First-principles data

r²SCAN gives a (010) slab of double perovskite La₂NiO₆Ru (8.5 Å thick) a highest spin magnetic moment among all atomic sites of 1.624 Bohr magnetons.